Crystal  System  Theory  Remark  Result
monoclinic HfO2 (P21/c)  coherent with the (001) plane of the polar phase at -2% biaxial strain, in its own most stable orientation  r²SCAN+rVV10  -  Hf effective coordination number 6.7; average bond length of Hf 2.108 angstrom; O effective coordination number 3.4; average bond length of O 2.107 angstrom
rutile TiO2 with 1 Ti replaced by Hf in a supercell of 8 formula units  P1 structure, (101) film constrained to the SnO2 lattice  r²SCAN+rVV10  not checked against measurements; for one orientation of the dopants  effective coordination number (ECoN) of Hf 6; largest Hf displacement magnitude u_max from ideal positions 0.03 angstrom; largest O displacement magnitude u_max from ideal positions 0.14 angstrom
tetragonal P42/nmc Hf0.5Zr0.5O2  Hf16Zr16O64 SQS supercell, one configuration, matched to the polar phase's (101) plane at -2% biaxial strain, own lowest-energy orientation  r²SCAN+rVV10  -  Hf effective coordination number 6.6; average bond length of Hf 2.127 angstrom; Zr effective coordination number 6.7; average bond length of Zr 2.140 angstrom; O effective coordination number 3.3; average bond length of O 2.133 angstrom
SrHfO3 crystallized in a perovskite lattice  biaxially strained (001) film, ε = +1%, Pnma structure  r²SCAN+rVV10  not checked against measurements  effective coordination number (ECoN) of Hf 6; largest Hf displacement magnitude u_max from ideal positions 0.00 angstrom; largest O displacement magnitude u_max from ideal positions 0.43 angstrom